{"formula": "Sr2ZnSi2O7", "sg": "P-421m", "case": "at 300 K", "xc": "r2SCAN meta-GGA", "intragranular κ_lat along the a axis (grain size 100 nm) [W m⁻¹ K⁻¹]": 1.8, "phonon thermal conductivity in the b direction inside one 100 nm grain [W m⁻¹ K⁻¹]": 1.8, "c-axis κph within one 100 nm crystallite [W m⁻¹ K⁻¹]": 1.5}
{"formula": "tetragonal Al1 Cr1 O6 Sn1", "sg": "P42nm, #102", "case": "at 600 K", "xc": "r2SCAN+U", "intragranular κ_lat along the a axis (grain size 100 nm) [W m⁻¹ K⁻¹]": 4.0, "phonon thermal conductivity in the b direction inside one 100 nm grain [W m⁻¹ K⁻¹]": 4.0, "c-axis κph within one 100 nm crystallite [W m⁻¹ K⁻¹]": 3.8}
{"formula": "rhombohedral As1 P1", "sg": "R-3m, #166", "case": "at 300 K", "xc": "r2SCAN+rVV10", "remark": "metallic, and in good metals electrons carry most of the heat; the lattice part leaves out scattering by electrons, so may be too high", "intragranular κ_lat along the a axis (grain size 100 nm) [W m⁻¹ K⁻¹]": 19, "phonon thermal conductivity in the b direction inside one 100 nm grain [W m⁻¹ K⁻¹]": 19, "c-axis κph within one 100 nm crystallite [W m⁻¹ K⁻¹]": 0.67}
{"formula": "x-Ca2SiO4", "sg": "P21/c, #14", "case": "at 300 K", "xc": "r2SCAN meta-GGA", "intragranular κ_lat along the a axis (grain size 100 nm) [W m⁻¹ K⁻¹]": 1.3, "phonon thermal conductivity in the b direction inside one 100 nm grain [W m⁻¹ K⁻¹]": 1.2, "c-axis κph within one 100 nm crystallite [W m⁻¹ K⁻¹]": 1.2}
{"formula": "orthorhombic Al1 Cr1 S3", "sg": "Cmc21, #36", "case": "at 600 K", "xc": "r2SCAN+rVV10", "intragranular κ_lat along the a axis (grain size 100 nm) [W m⁻¹ K⁻¹]": 11, "phonon thermal conductivity in the b direction inside one 100 nm grain [W m⁻¹ K⁻¹]": 0.54, "c-axis κph within one 100 nm crystallite [W m⁻¹ K⁻¹]": 7.0}
{"formula": "orthorhombic Ba1 Cu1 Se3 Y1", "sg": "Cmcm, #63", "case": "at 600 K", "xc": "r2SCAN+rVV10", "intragranular κ_lat along the a axis (grain size 100 nm) [W m⁻¹ K⁻¹]": 1.4, "phonon thermal conductivity in the b direction inside one 100 nm grain [W m⁻¹ K⁻¹]": 0.63, "c-axis κph within one 100 nm crystallite [W m⁻¹ K⁻¹]": 0.93}
{"formula": "rhombohedral Al3 Mn1 S8 Zn2", "sg": "R-3m, #166", "case": "at 300 K", "xc": "r2SCAN meta-GGA", "remark": "metallic, and in good metals electrons carry most of the heat; the lattice part leaves out scattering by electrons, so may be too high", "intragranular κ_lat along the a axis (grain size 100 nm) [W m⁻¹ K⁻¹]": 4.8, "phonon thermal conductivity in the b direction inside one 100 nm grain [W m⁻¹ K⁻¹]": 4.8, "c-axis κph within one 100 nm crystallite [W m⁻¹ K⁻¹]": 4.6}
{"formula": "rhombohedral Dy1 O6 Rh1 Sr3", "sg": "R-3c, #167", "case": "at 300 K", "xc": "r2SCAN meta-GGA", "intragranular κ_lat along the a axis (grain size 100 nm) [W m⁻¹ K⁻¹]": 3.0, "phonon thermal conductivity in the b direction inside one 100 nm grain [W m⁻¹ K⁻¹]": 3.0, "c-axis κph within one 100 nm crystallite [W m⁻¹ K⁻¹]": 5.3}